[transition-state theory on PBE0-D3(BJ)] gas-phase reaction BiH2(tBu) → BiH + isobutane (remark: not checked against measurements; the products need a change of spin): log10 of the high-pressure-limit rate constant in s⁻¹ at 200 °C = -2.4, log10 of the high-pressure-limit rate constant in s⁻¹ at 300 °C = 0.4, log10 of the high-pressure-limit rate constant in s⁻¹ at 400 °C = 2.3
[transition-state theory on r2SCAN-D4//PBE0-D3(BJ)] gas-phase reaction SeH(OiPr) → SeH(OH) + propene (remark: not checked against measurements): log10 of the high-pressure-limit rate constant in s⁻¹ at 200 °C = -8.8, log10 of the high-pressure-limit rate constant in s⁻¹ at 300 °C = -4.8, log10 of the high-pressure-limit rate constant in s⁻¹ at 400 °C = -2.0
[transition-state theory on ωB97M-V//PBE0-D3(BJ)] gas-phase reaction ZnH(NEtMe) → Zn + HNEtMe (remark: not checked against measurements; spin-contaminated): log10 of the high-pressure-limit rate constant in s⁻¹ at 200 °C = -15.3, log10 of the high-pressure-limit rate constant in s⁻¹ at 300 °C = -10.3, log10 of the high-pressure-limit rate constant in s⁻¹ at 400 °C = -6.7
[transition-state theory on PBE0-D3(BJ)] gas-phase reaction Pb(NEtMe)4 → Pb(NHMe)(NEtMe)3 + C2H4 (remark: not checked against measurements): log10 of the high-pressure-limit rate constant in s⁻¹ at 200 °C = -12.2, log10 of the high-pressure-limit rate constant in s⁻¹ at 300 °C = -7.7, log10 of the high-pressure-limit rate constant in s⁻¹ at 400 °C = -4.5